{"formula": "C2H8Hg3NSb3Se8", "sg": "Aem2", "xc": "HSE", "computed band gap [eV]": 2.47}